First-principles data

intermediate in the gas-phase ligand-exchange reaction WOCl4 + Ga(CH3)3 → WO(CH3)Cl3 + Ga(CH3)2Cl, singlet state, old and new bonds both present by ωB97X-D3(BJ) -> length of the W–Cl bond that is cleaved in the reaction 2.42 Å, Mayer bond index of the W-Cl bond that the reaction cleaves 0.73, length of the Ga–C bond that is cleaved in the reaction 2.07 Å, Mayer bond index of the Ga-C bond that the reaction cleaves 0.67, W-C bond distance (bond that forms during the reaction) 2.64 Å, MBO(W–C) for the bond formed during the reaction 0.41
protolytic elimination of HBr from WBr5 + HCl to form WBr4Cl in the gas phase by ωB97X-D3(BJ) -> d(W–Cl) of the new bond in the first product 2.21 Å, Mayer bond order between the newly bonded W and Cl atoms in the first product 1.25, Hirshfeld partial charge on the W atom of the first product 0.41 e, r_H–Br (new bond in product 2) 1.42 Å, MBO of the newly formed H–Br bond in product 2 0.99
pre-reactive complex for gas-phase ligand exchange between WH(O)2Cl and BH3 to form WH2(O)2 and BH2Cl, multiplicity = 1 by ωB97X-D3(BJ) -> length of the W–Cl bond that is cleaved in the reaction 2.27 Å, Mayer bond index of the W-Cl bond that the reaction cleaves 1.10, length of the B–H bond that is cleaved in the reaction 1.24 Å, Mayer bond index of the B-H bond that the reaction cleaves 0.76, W-H bond distance (bond that forms during the reaction) 2.14 Å, MBO(W–H) for the bond formed during the reaction 0.18
the transition state of the gas-phase protolysis W(OH)Cl4 + H2O → W(OH)2Cl3 + HCl, doublet path by ωB97X-D3(BJ) -> d(W–Cl) of the breaking bond 2.70 Å, Mayer bond order of the breaking W–Cl bond 0.41, d(H–O) of the breaking bond 1.42 Å, Mayer bond order of the breaking H–O bond 0.25, length of the developing tungsten–oxygen bond 1.99 Å, Mayer bond order of the forming W-O bond 0.86
gas-phase reaction WCl5 + SiH3OH → W(OSiH3)Cl4 + HCl, second reactant: a molecular model of a lone silanol, in its smallest model; surface modeled: silica by ωB97X-D3(BJ) -> length of the reacting W–Cl bond in the first reactant 2.30 Å, W-Cl Mayer BO (reacting bond, reactant 1) 1.10, q_Hirshfeld(W) in the first reactant 0.51 e, length of the reacting H–O bond in the second reactant 0.96 Å, MBO(H–O) for the reacting bond in the second reactant 0.94